Computed values

PBEsol gives monoclinic Cd1 Mn1 S2 (Cm) (-0.5% biaxial strain in the (100) plane) a longest Cd bond length in the first coordination shell of 2.520 Å and an out-of-plane strain normal to (100) of 0.494 %. HSE06 gives monoclinic B1 Cd1 H5 (C2/c) (-1% biaxial strain in the (001) plane) a longest Cd bond length in the first coordination shell of 1.836 Å. r2SCAN predicts that monoclinic Ag2 Cd2 Ga1 In1 (Pm) (+1.2% biaxial strain in the (001) plane) has a longest Cd bond length in the first coordination shell of 3.517 Å and an out-of-plane strain normal to (001) of -0.968 %. r2SCAN predicts that monoclinic Cd2 Hg3 S6 Zn1 (Cm) (at 2 GPa) has a longest Cd bond length in the first coordination shell of 2.545 Å and a (V − V$_{0}$)/V$_{0}$ of -3.000 %. HSE06 predicts that wurtz-stannite Cu$_{2}$CdSiS$_{4}$ (at 2.5 GPa) has a longest Cd bond length in the first coordination shell of 2.540 Å and a (V − V$_{0}$)/V$_{0}$ of -3.123 %. HSE06 predicts that monoclinic Ag2 Cd1 S2 Se2 Si1 (C2) (-1.6% biaxial strain in the (001) plane) has a longest Cd bond length in the first coordination shell of 2.666 Å. HSE06 gives orthorhombic Bi1 Ca2 Cd1 P1 (Cmc2$_{1}$) (-0.75% uniaxial strain along [100]) a longest Cd bond length in the first coordination shell of 2.857 Å and a mean lateral strain ε$_{lat}$ of 0.203 %. r2SCAN predicts that monoclinic Cd2 Pb1 Rb2 Se4 (C2/m) (at 4 GPa) has a longest Cd bond length in the first coordination shell of 2.767 Å and a (V − V$_{0}$)/V$_{0}$ of -11.09 %. HSE06 gives MgCd2Te3 (Cc) (-0.5% uniaxial strain along [010]) a longest Cd bond length in the first coordination shell of 2.843 Å and a mean lateral strain ε$_{lat}$ of 0.164 %. HSE06 gives monoclinic Cd2 Pb4 Se3 Te3 (Cm) (at 3 GPa) a longest Cd bond length in the first coordination shell of 3.084 Å and a (V − V$_{0}$)/V$_{0}$ of -5.296 %. r2SCAN gives triclinic Ag2 Cd1 Ga2 S8 Zn3 (P1) (-1.5% uniaxial strain along [010]) a longest Cd bond length in the first coordination shell of 2.537 Å and a mean lateral strain ε$_{lat}$ of 0.490 %. r2SCAN predicts that monoclinic Cd2 Cs1 Na2 O4 Rb1 (C2) (-1.2% biaxial strain in the (001) plane) has a longest Cd bond length in the first coordination shell of 2.254 Å and an out-of-plane strain normal to (001) of 1.367 %.